DFT results

r2SCAN shifted to the HSE06 gap predicts that CaFe2O4-type SrIn2O4 has a refractive index n (λ → ∞) of 1.98, a high-frequency dielectric constant of 3.90, an index of refraction at 589 nm of 2.02, a long-wavelength Δn of 0.033, a double refraction for 589 nm light of 0.032 and a νd of 29.